First-principles data

CuGePSe [R3m] | DFT (LDA) | volume: 20 Å³ per atom